Computed values

The point defect Se_S (site 7 of 10) in Ta3NbMoS10 (tantalum niobium molybdenum sulfide) in Cm, no. 8 (1 in 30) was studied in r2SCAN+SOC (remark: doubtful: it includes the strain energy of another functional's geometry), where its substitution energy equals 0.46 eV.
Within SevenNet-0 (machine-learned potential), Ge substituting for Sb in In3P2Sb in P21 (1 in 4) is found to have a substitution energy of 0.32 eV.
Within HSE06, the point defect Se_S in Nb3S (niobium sulfide) in C2, no. 5 (1 in 8) is found to have a substitution energy of 0.87 eV.
Er substituting for Pt in PtCu3 in Pm-3m (1 in 8) was studied in r2SCAN (remark: doubtful: it includes the strain energy of another functional's geometry), where its substitution energy equals 1.18 eV.